Computed values

Q: What does GGA-PBEsol give for Sc2Ni9Ga (P4/mmm) (+1.2% (001) biaxial strain)?
A: The average DOS within approximately ±0.4 eV of the Fermi level is 0.997 states/eV per atom, the spin polarisation of the electronic states near the Fermi level is -19.26 %, the maximum local spin moment is 0.288 μ_B, the strain-induced change in total energy is 1.833 meV per atom and the mean biaxial stress (tension positive) is 2.070 GPa.

Q: What does r²SCAN give for Hf2Ni2Au (P4/mbm) (-1% (100) biaxial strain)?
A: The average DOS within approximately ±0.2 eV of the Fermi level is 0.492 states/eV per atom, the strain-induced change in total energy is 2.801 meV per atom and the mean biaxial stress (tension positive) is -2.979 GPa.

Q: What does optB88-vdW give for W2Mo2Se3Te5 (P3m1) (remark: doubtful: it includes the strain energy of another functional's geometry)?
A: The E_f is -0.23 eV atom⁻¹.

Task: estimate the vdW-DF-cx result for BaZn2O3 (Immm).
Answer: Voigt–Reuss–Hill shear modulus 56.00 GPa, Young's modulus (Voigt–Reuss–Hill average) 145.6 GPa, Poisson's ratio from the Hill-averaged bulk and shear moduli 0.300, polycrystalline P-wave velocity 5.475 km/s and polycrystalline shear wave velocity 2.925 km/s

Q: What does GGA-PBEsol give for In2BiTe (P4/mmm)?
A: The lowest zone-center optical phonon frequency (negative if imaginary) is 12.86 cm^-1.

Task: estimate the PBEsol+DMFT result for CoAg2Sb8 (P-1).
Answer: maximum dynamically screened moment of a d shell in the paramagnetic state 0.083 μ_B, largest instantaneous d-shell magnetic moment 1.322 μ_B and quasiparticle mass enhancement 1/Z 1.045

Task: estimate the r2SCAN+rVV10 result for HfPtS3Te (P3m1) (+1.5% strain applied along the [0001] axis).
Answer: avg. transverse strain ε_T -0.110 %

Task: estimate the HSE result for FrCsMnF5 (Pmmm).
Answer: magnetic moment per atom 0.00 Bohr magnetons per atom